Computed values

Calculations on InAu2 (#194) with DFT-PBEsol yield a unit cell dimension a of 4.744 Å, a lattice parameter c of 5.731 Å, a density of 15.12 g/cm³ and an average nearest-neighbor distance ⟨dNN⟩ of 2.781 Å. Calculations on Ti2HfZrO8 (#2) with DFT-PBE yield a unit cell dimension a of 4.782 Å, a lattice parameter b of 5.662 Å, a lattice parameter c of 5.677 Å, a density of 5.808 g/cm³, an average nearest-neighbor distance ⟨dNN⟩ of 1.987 Å and a distance from titanium to the closest atom in its first coordination shell of 1.953 Å. Calculations on VHfCSi (#160) (at 20 GPa) with DFT-PBEsol yield a unit cell dimension a of 2.986 Å, a lattice parameter c of 18.93 Å, a density of 9.186 g/cm³, an average nearest-neighbor distance ⟨dNN⟩ of 2.174 Å, a distance from silicon to the closest atom in its first coordination shell of 2.510 Å and a maximum first-shell Si–neighbour separation r_max of 2.986 Å. Calculations on NiPtCoFe (#47) (at 3 GPa) with DFT-PBE yield a unit cell dimension a of 3.620 Å, a lattice parameter b of 3.637 Å, a lattice parameter c of 3.725 Å, a density of 12.48 g/cm³, an average nearest-neighbor distance ⟨dNN⟩ of 2.566 Å and a distance from cobalt to the closest atom in its first coordination shell of 2.566 Å.